| Formula | Symmetry | System | Functional | Lattice constant a [Å] | b lattice parameter [Å] | c lattice constant [Å] | Crystal density [g/cm³] | Mean nearest-neighbour distance [Å] | d_min(Na–first shell) [Å] |
|---|---|---|---|---|---|---|---|---|---|
| F3Li2Na | Immm, no. 71 | P = 1.5 GPa | PBEsol | 2.924 | 4.317 | 8.929 | 2.766 | 2.006 | 2.158 |